{"formula": "gas-phase dissociative ionization e⁻ + Se(NH2)(NEtMe) → Se(NEtMe) + NH2⁺ + 2 e⁻", "xc": "ωB97M-V//ωB97X-D3(BJ)", "remark": "not checked against measurements", "thermochemical threshold energy at 0 K [eV]": 13.31}